Calculations on ZrRhPdAl (I-4m2) with GGA-PBEsol yield an electronic DOS in a window of about ±0.2 eV centered on the Fermi energy of 0.386 states/eV per atom and a mean magnitude of the group velocity on the Fermi surface of 2.604 10⁵ m/s.